| Formula | Functional | Se-N distance to the leaving ligand in the reactant [Å] | Total Wiberg-Mayer bond order to the leaving ligand | Relaxed force constant of the bond that breaks [N/m] | Bader charge on the leaving ligand in the reactant [e] | Electronic dissociation energy to unrelaxed fragments [kJ/mol] |
|---|---|---|---|---|---|---|
| the gas-phase reaction SeMe(NHMe) → SeMe + NHMe | PBE0-D3(BJ) | 1.833 | 0.97 | 290 | -0.34 | 245 |
| gas-phase reaction Se(NMe2)2 → Se(NMe2) + NMe2 | PBE0-D3(BJ) | 1.828 | 0.93 | 272 | -0.37 | 191 |